α-Ti, V_Ti-Pt_Ti, in the lowest-energy configuration along its migration path by PBEsol -> solute local moment 0.0 Bohr magnetons, change in total magnetic moment due to the defect 0.0 Bohr magnetons